Simulation summary

- the gas-phase reaction GaCp → Ga + Cp: a collision-limit estimate on CCSD(T)//PBE0-D3(BJ) (remark: not checked against measurements) maximum possible log10 k∞ at 200 °C, k∞ in s⁻¹ -21.6, maximum possible log10 k∞ at 300 °C, k∞ in s⁻¹ -14.8, maximum possible log10 k∞ at 400 °C, k∞ in s⁻¹ -10.0
- NiAl (110), bare, reaction aniline → C6H6N* + H* (by C-H scission), 0.92 nm² surface unit cell: r²SCAN+rVV10 (remark: not checked against measurements) reaction energy to the adsorbed products, relative to the separated reactants -0.73 eV